Formula, System, Theory, Remark, "r(H-O), average bond length for added H atoms bonded to 1 O [angstrom]"
bixbyite-type In2O3(111) with 6.8 HCl per nm² adsorbed on the clean surface, 1.78 nm^2 surface supercell, r2SCAN+rVV10, "a rebuilt layer, which a real surface needn't reach", 0.981